At the HSE06 on r2SCAN geometries level, a Zn atom (neighbours O at 1.94, 2.02, 2.03 and 2.04 Å; nearest metal In at 3.03 Å; 2.08 Å from the defect) at an O vacancy holding one H (charge 0; as H on metal; the missing O was bonded to 2 Ga and 1 Zn; nearest metals Ga at 1.8 Å, Ga at 1.9 Å, Zn at 2.1 Å, Zn at 3.5 Å and In at 3.7 Å) in amorphous In-Ga-Zn-O (In:Ga:Zn = 1:4:1) (remark: a learned potential made the glass; it may ionize in a larger cell; this form is never the stable one in HSE06) shows a l = 0 component of the spin population in the atom's PAW augmentation sphere of 0.008 electrons, an α minus β p-electron population in the atom's PAW sphere of 0.011 electrons and a d contribution to the atomic spin moment inside the PAW sphere of 0.009 electrons. At the DFT-r2SCAN level, a Ga atom (neighbours O at 1.86, 1.87 and 1.88 Å; nearest metal Zn at 2.68 Å; 1.86 Å from the defect) with the most spin in its sphere at an O vacancy holding one H (charge 0; as H on metal; the missing O was bonded to 1 Ga and 3 Zn; nearest metals Zn at 1.6 Å, Ga at 1.9 Å, Zn at 2.3 Å, Zn at 2.3 Å and Ga at 3.2 Å) in amorphous oxide of Ga and Zn in the atomic ratio 1:5 (remark: a learned potential made the glass; it may ionize in a larger cell; this form is never the stable one in HSE06) shows a l = 0 component of the spin population in the atom's PAW augmentation sphere of 0.131 electrons, an α minus β p-electron population in the atom's PAW sphere of 0.102 electrons and a d contribution to the atomic spin moment inside the PAW sphere of 0.001 electrons. At the DFT-r2SCAN level, a Ga atom (neighbours O at 1.85, 1.87 and 1.90 Å; nearest metal Ga at 3.23 Å; 2.91 Å from the defect) with the most spin in its sphere at an O vacancy holding one H (charge 0; as H on metal; the missing O was bonded to 2 In, 1 Ga and 1 Zn; nearest metals In at 1.9 Å, In at 2.5 Å, Zn at 2.6 Å, Ga at 2.9 Å and Zn at 3.4 Å) in amorphous InGaZnO4 of low density (4.75 g/cm³) (remark: a learned potential made the glass; it may ionize in a larger cell; this form is never the stable one in HSE06) shows a l = 0 component of the spin population in the atom's PAW augmentation sphere of 0.127 electrons, an α minus β p-electron population in the atom's PAW sphere of 0.079 electrons and a d contribution to the atomic spin moment inside the PAW sphere of 0.005 electrons. At the HSE06 on r2SCAN geometries level, an O atom (neighbours Ga at 1.86 Å (which has 3 O), Ga at 1.87 Å (4 O), Ga at 2.06 Å (5 O); 2.69 Å from the defect) at an O vacancy with one H 3.6 Å away (charge 0; as H on metal; the missing O was bonded to 2 Ga and 1 Zn; the metals nearest to the vacant site are Ga at 1.6 Å, Ga at 1.8 Å, Zn at 2.1 Å, Ga at 3.2 Å and Ga at 3.3 Å) in amorphous Ga-Zn oxide (Ga:Zn = 2:1) (remark: a learned potential made the glass; this form is never the stable one in HSE06) shows a l = 0 component of the spin population in the atom's PAW augmentation sphere of 0.006 electrons and an α minus β p-electron population in the atom's PAW sphere of 0.065 electrons. At the DFT-r2SCAN level, an O atom (neighbours Zn at 1.89 Å (which has 3 O), Zn at 1.95 Å (4 O), Zn at 1.99 Å (4 O), Zn at 2.19 Å (4 O); 2.89 Å from the defect) at an O vacancy with one H 2.2 Å away (charge 0; as H on metal; the missing O was bonded to 4 Zn; the metals nearest to the vacant site are Zn at 1.5 Å, Zn at 2.3 Å, Zn at 2.9 Å, Zn at 3.1 Å and Zn at 3.2 Å) in amorphous In-Ga-Zn-O (In:Ga:Zn = 1:1:4) (remark: a learned potential made the glass; it may ionize in a larger cell; this form is never the stable one in HSE06) shows a l = 0 component of the spin population in the atom's PAW augmentation sphere of 0.005 electrons and an α minus β p-electron population in the atom's PAW sphere of 0.038 electrons. At the DFT-r2SCAN level, an O atom (neighbours Ga at 1.92 Å (which has 4 O), In at 2.14 Å (4 O), In at 2.17 Å (6 O); 1.97 Å from the defect) at an O vacancy with one H 3.7 Å away (charge 0; as H on metal; the missing O was bonded to 1 In and 2 Ga; the metals nearest to the vacant site are In at 1.7 Å, Ga at 1.8 Å, In at 2.7 Å, Ga at 2.8 Å and Ga at 3.2 Å) in amorphous In-Ga-Zn-O (In:Ga:Zn = 1:2:1) (remark: a learned potential made the glass; it may ionize in a larger cell; this form is never the stable one in HSE06) shows a l = 0 component of the spin population in the atom's PAW augmentation sphere of 0.007 electrons and an α minus β p-electron population in the atom's PAW sphere of 0.080 electrons. According to LAK on r2SCAN geometries, a Ga atom (neighbours O at 1.81, 1.81, 1.82 and 1.96 Å; nearest metal Ga at 3.10 Å; 3.5 Å from the defect) at an O vacancy with one H 3.0 Å away (charge 0; as H on metal; the missing O was bonded to 3 Ga; the metals nearest to the vacant site are Ga at 1.6 Å, Ga at 1.8 Å, Ga at 2.2 Å, Ga at 3.5 Å and Ga at 3.5 Å) in amorphous In-Ga oxide (In:Ga = 1:5) (remark: a learned potential made the glass; this form is never the stable one in HSE06) has a l = 0 component of the spin population in the atom's PAW augmentation sphere of 0.003 electrons, an α minus β p-electron population in the atom's PAW sphere of 0.005 electrons and a d contribution to the atomic spin moment inside the PAW sphere of 0.001 electrons. According to HSE06 on r2SCAN geometries, an H atom (neighbours Ga at 1.66 Å (which has 4 O), In at 2.10 Å (6 O); nearest O at 2.53 and 2.60 Å) at an O vacancy holding one H (charge 0; as H on metal; the missing O was bonded to 2 In and 2 Ga; nearest metals Ga at 1.7 Å, Ga at 2.3 Å, In at 2.4 Å, In at 2.6 Å and Ga at 3.6 Å) in amorphous oxide of In and Ga in the atomic ratio 1:2 (remark: a learned potential made the glass; it may ionize in a larger cell; this form is never the stable one in HSE06) has a l = 0 component of the spin population in the atom's PAW augmentation sphere of 0.002 electrons. At the LAK on r2SCAN geometries level, a Zn atom (neighbours O at 1.87 and 1.88 Å; nearest metal Zn at 2.59 Å; 2.51 Å from the defect) at an O vacancy holding one H (charge 0; as H on metal; the missing O was bonded to 1 Ga and 3 Zn; nearest metals Ga at 2.0 Å, Zn at 2.0 Å, Zn at 2.5 Å, Zn at 2.5 Å and Zn at 2.8 Å) in amorphous Ga-Zn oxide (Ga:Zn = 1:2) (remark: a learned potential made the glass; this form is never the stable one in HSE06) shows a l = 0 component of the spin population in the atom's PAW augmentation sphere of 0.071 electrons, an α minus β p-electron population in the atom's PAW sphere of 0.064 electrons and a d contribution to the atomic spin moment inside the PAW sphere of 0.012 electrons. At the DFT-r2SCAN level, an O atom (neighbours Zn at 1.99 Å (which has 4 O), Zn at 2.02 Å (4 O), In at 2.11 Å (3 O), In at 2.19 Å (6 O); 3.36 Å from the defect) at an O vacancy holding one H (charge 0; as H on metal; the missing O was bonded to 2 In and 2 Zn; nearest metals In at 1.7 Å, In at 2.1 Å, Zn at 2.5 Å, Zn at 2.7 Å and Zn at 2.9 Å) in amorphous In-Ga-Zn oxide (In:Ga:Zn = 5:1:6) (remark: a learned potential made the glass; it may ionize in a larger cell; this form is never the stable one in HSE06) shows a l = 0 component of the spin population in the atom's PAW augmentation sphere of 0.005 electrons and an α minus β p-electron population in the atom's PAW sphere of 0.056 electrons. At the HSE06 on r2SCAN geometries level, an O atom (neighbours Ga at 1.89 Å (which has 3 O), Zn at 1.92 Å (4 O), Zn at 2.05 Å (4 O), Ga at 2.29 Å (5 O); 2.84 Å from the defect) at an O vacancy holding one H (charge 0; as H on metal; the missing O was bonded to 3 Ga; nearest metals Ga at 1.9 Å, Ga at 2.0 Å, Ga at 2.4 Å, Zn at 2.9 Å and Zn at 3.4 Å) in amorphous oxide of Ga and Zn in the atomic ratio 1:1 (remark: a learned potential made the glass; it may ionize in a larger cell; this form is never the stable one in HSE06) shows a l = 0 component of the spin population in the atom's PAW augmentation sphere of 0.006 electrons and an α minus β p-electron population in the atom's PAW sphere of 0.035 electrons. According to LAK on r2SCAN geometries, an In atom (neighbours O at 2.16, 2.22, 2.27 and 2.30 Å; nearest metal In at 3.10 Å; 3.08 Å from the defect) with the most spin in its sphere at an O vacancy holding one H (charge 0; as H on metal; the missing O was bonded to 1 In and 3 Zn; nearest metals Zn at 1.8 Å, Zn at 2.3 Å, Zn at 2.3 Å, In at 3.1 Å and Zn at 3.6 Å) in amorphous In-Ga-Zn-O (In:Ga:Zn = 2:1:2) (remark: a learned potential made the glass; this form is never the stable one in HSE06) has a l = 0 component of the spin population in the atom's PAW augmentation sphere of 0.187 electrons, an α minus β p-electron population in the atom's PAW sphere of 0.092 electrons and a d contribution to the atomic spin moment inside the PAW sphere of -0.005 electrons. According to DFT-r2SCAN, an In atom (neighbours O at 2.09, 2.09 and 2.18 Å; H at 2.00 Å; nearest metal In at 2.98 Å; 1.88 Å from the defect) with the most spin in its sphere at an O vacancy holding one H (charge 0; as H on metal; the missing O was bonded to 4 In; nearest metals In at 1.9 Å, In at 2.0 Å, In at 2.5 Å, In at 2.9 Å and In at 4.1 Å) in amorphous In-Ga-Zn-O (In:Ga:Zn = 10:1:1) (remark: a learned potential made the glass; it may ionize in a larger cell; this form is never the stable one in HSE06) has a l = 0 component of the spin population in the atom's PAW augmentation sphere of 0.056 electrons, an α minus β p-electron population in the atom's PAW sphere of 0.057 electrons and a d contribution to the atomic spin moment inside the PAW sphere of 0.011 electrons. According to LAK on r2SCAN geometries, an In atom (neighbours O at 2.07, 2.09, 2.13, 2.15 and 2.26 Å; nearest metal Zn at 3.16 Å; 4.34 Å from the defect) at an O vacancy holding one H (charge 0; as H on metal; the missing O was bonded to 2 In and 2 Ga; nearest metals Ga at 2.0 Å, In at 2.1 Å, Ga at 2.2 Å, In at 2.2 Å and Zn at 3.4 Å) in amorphous In-Ga-Zn-O (In:Ga:Zn = 2:3:1) (remark: a learned potential made the glass; it may ionize in a larger cell; this form is never the stable one in HSE06) has a l = 0 component of the spin population in the atom's PAW augmentation sphere of 0.005 electrons, an α minus β p-electron population in the atom's PAW sphere of 0.000 electrons and a d contribution to the atomic spin moment inside the PAW sphere of 0.000 electrons. According to LAK on r2SCAN geometries, a Ga atom (neighbours O at 1.93, 1.94, 1.95 and 2.09 Å; nearest metal Ga at 2.97 Å; 1.82 Å from the defect) with the most spin in its sphere at an O vacancy holding one H (charge 0; as H on metal; the missing O was bonded to 3 Ga; nearest metals Ga at 1.6 Å, Ga at 1.8 Å, Ga at 2.3 Å, Ga at 3.3 Å and Ga at 3.7 Å) in a-Ga2O3 (remark: a learned potential made the glass; this form is never the stable one in HSE06) has a l = 0 component of the spin population in the atom's PAW augmentation sphere of 0.148 electrons, an α minus β p-electron population in the atom's PAW sphere of 0.093 electrons and a d contribution to the atomic spin moment inside the PAW sphere of 0.007 electrons. At the LAK on r2SCAN geometries level, a Zn atom (neighbours O at 1.88, 1.90, 2.14 and 2.16 Å; nearest metal Ga at 2.85 Å; 5.14 Å from the defect) at an O vacancy holding one H (charge 0; as H on metal; the missing O was bonded to 3 In; nearest metals In at 2.1 Å, In at 2.2 Å, In at 2.3 Å, Ga at 3.0 Å and Zn at 3.4 Å) in amorphous In-Ga-Zn oxide (In:Ga:Zn = 4:2:3) (remark: a learned potential made the glass; it may ionize in a larger cell; this form is never the stable one in HSE06) shows a l = 0 component of the spin population in the atom's PAW augmentation sphere of 0.002 electrons, an α minus β p-electron population in the atom's PAW sphere of 0.002 electrons and a d contribution to the atomic spin moment inside the PAW sphere of 0.005 electrons. At the HSE06 on r2SCAN geometries level, an O atom (neighbours Ga at 1.87 Å (which has 3 O), Zn at 1.88 Å (3 O), Zn at 2.10 Å (4 O), Zn at 2.23 Å (4 O); 4.03 Å from the defect) at an O vacancy holding one H (charge 0; as H on metal; the missing O was bonded to 2 Ga and 2 Zn; nearest metals Zn at 2.0 Å, Zn at 2.1 Å, Ga at 2.1 Å, Ga at 2.3 Å and Zn at 3.1 Å) in amorphous In-Ga-Zn-O (In:Ga:Zn = 1:3:6) (remark: a learned potential made the glass; this form is never the stable one in HSE06) shows a l = 0 component of the spin population in the atom's PAW augmentation sphere of 0.005 electrons and an α minus β p-electron population in the atom's PAW sphere of 0.061 electrons.